Simulation summary

| compound | space group | case | method | remark | result |
|---|---|---|---|---|---|
| monoclinic InHBr(1 1 0) surface | C2/m | 12.7 Å slab | HSE06 | doubtful: it includes the strain energy of another functional's geometry | E_surf 0.05 J m-2 |
| cubic CoFe(1 1 0) surface | Pm-3m | 7.9 Å slab | LDA | - | density of electronic states g(E) within roughly 0.2 eV on either side of the Fermi level 0.770 states/eV per atom; electron spin polarization in an energy window around EF -50.49 %; max. atomic spin moment ms 2.757 Bohr magnetons; MCA energy (positive for easy-axis anisotropy) 0.044 meV atom⁻¹; MCA energy per film area (positive: easy axis, negative: easy plane) 0.527 mJ/m²; orbital magnetic moment of the most magnetic element 0.064 Bohr magnetons |
| WMo4S4Se6 | - | As_S (site 4 of 4) in a sheet, doped with 25% arsenic | PBEsol | doubtful | total spin moment per cell 0.203 Bohr magnetons; max. atomic spin moment ms 0.054 Bohr magnetons |
| hexagonal V3WB8 | P6/mmm | - | HSE06 | - | computed bandgap 0.00 eV |
| monoclinic InSbSe | Pm | nanosheet, 1-layer-thick film | r²SCAN+D3(BJ) | - | computed bandgap 1.74 eV |
| tetragonal HfCrN | P4/nmm | - | MS1 | - | density of electronic states g(E) within roughly 0.2 eV on either side of the Fermi level 0.520 states/eV per atom |
| GaAsO4 | C2221 | (110) surface, 15.0 Å film | LAK | doubtful: it includes the strain energy of another functional's geometry | E_surf 0.89 J m-2 |
| ZnGeWO6 | P-31c | - | evGW0@r²SCAN | - | computed bandgap 4.02 eV |
| RbKI2O6 | Pm | neutral H interstitial, 30-atom cell | HSE06 | - | max. displacement of host atoms 0.508 Å |
| tetragonal BaRhAl6 | P4/mmm | Si_Al (next to 5 Al), 1/24 substitution | HSE06 | - | density of electronic states g(E) within roughly 0.4 eV on either side of the Fermi level 0.291 states/eV per atom |
| rhombohedral RbHS | R3m | Ra_Rb, 1/12 substitution | HSE06 | doubtful: it includes the strain energy of another functional's geometry | substitution energy 0.86 eV |
| cubic Au4In7Bi | P-43m | Zn_In (site 1 of 3), 1/14 substitution | vdW-DF2 | doubtful: it includes the strain energy of another functional's geometry | substitution energy 0.10 eV |
| CrMoF6 | R-3 | neutral Mo vacancy, 32-atom cell | r2SCAN | - | computed largest eigenvalue gap in the neighborhood of the Fermi level 1.284 eV; computed E_LUMO − E_HOMO 0.065 eV |
| YAl | Cmcm | (001) surface, 4.4 Å film | r2SCAN | - | work function 3.36 eV |
| tetragonal IrNiSi | P4/nmm | Si_Ni^{×}, relative to the pure elements, supercell of 24 atoms | PBEsol | - | ΔEf -0.02 eV |
| auricupride (AuCu3) | - | Co_Au, 1/8 substitution | r2SCAN | doubtful | total spin moment per cell 2.007 Bohr magnetons |
| monoclinic Sc6InAl5 | C2/m | Ga_Al (site 3 of 3), 1/10 substitution | HSE06 | - | density of electronic states g(E) within roughly 0.4 eV on either side of the Fermi level 0.362 states/eV per atom |
| tetragonal AgCu9(1 0 1) surface | P4/mmm | 7.7 Å slab | SevenNet-l3i5 (machine-learned potential) | - | E_surf 1.44 J m-2 |
| orthorhombic Ca2ScO3(0 0 1) surface | Immm | 19.7 Å slab | HSE03 | - | work function 3.39 eV |
| triclinic La8AgGa2 | P-1 | Ga_i^{×}, simulation box of 33 atoms | LDA | doubtful: the average over energy may be far from the value at the Fermi level itself, and can even change the other way | density of electronic states g(E) within roughly 0.4 eV on either side of the Fermi level 1.015 states/eV per atom |
| cubic Cs4Cl3Br | Pm-3m | V_Cs^{×} (next to 2 Br and 4 Cl), simulation box of 32 atoms | LDA | - | computed largest eigenvalue gap in the neighborhood of the Fermi level 4.474 eV; computed E_LUMO − E_HOMO 0.000 eV |
| WMo4S5Se5 | Cm | sheet, 1 layer | optB88-vdW | doubtful | E_vac − E_CBM 4.23 eV |
| orthorhombic Pt2CuAl | Pmmm | Ag_Cu, 1/8 substitution | PBEsol | - | density of electronic states g(E) within roughly 0.4 eV on either side of the Fermi level 0.252 states/eV per atom |
| orthorhombic Cu12GaGe3 | Fmm2 | - | r2SCAN | - | mean bond length at the Ga site for 12-fold coordination 2.590 Å |